Simulation summary

Crystal & Symmetry & Functional & Result \\
\hline
(112) Pd$_9$Mn$_2$Ta surface & P4/mmm & r²SCAN & surface energy 1.80 J m-2 \\
Nb$_3$Tl$_2$Se$_6$ & R32 & r²SCAN & average volume per atom 24.6 A^3/atom \\
Ga$_4$GeSb$_2$Se & I$\bar{4}$ & HSE & calculated E$_g$^dir 0.82 eV \\
Ir$_2$TmP$_2$ & P4/nmm & r²SCAN & theoretical density 12.95 g/cm3; energy above the lowest-energy combination of other phases 30 meV atom⁻¹; N(E$_F$) 0.31 per eV per atom \\